Q: What does PET-OMat-S (machine-learned potential) give for neutral Co(Fe) in Zr4FeCo (space group I422, no. 97) (24-atom cell, from the pure elements)?
A: The formation energy is -0.36 eV.